| Formula | Symmetry | System | Method | Result | experimental value |
|---|---|---|---|---|---|
| ordered TiGe0.5Si0.5 | Pmn21 | (1 1 0) slab | DFT-r2SCAN | surface energy 1.65 J m⁻² | - |
| Cu3KO4 | P4/mmm | - | DFT-r2SCAN | atomic volume 14.4 Å3/atom | - |
| Sb3SiTi5 | Pnma | - | DFT-r2SCAN | B_0 109 GPa | - |
| Co3O8P2 | Cmce | - | DFT-HSE06 | calculated direct band gap 3.98 eV; calculated density 4.65 g/cm3; formation energy with respect to competing phases 76 meV/atom | Co3O8P2 (monoclinic, P21/c): density 3.8 g/cm³ |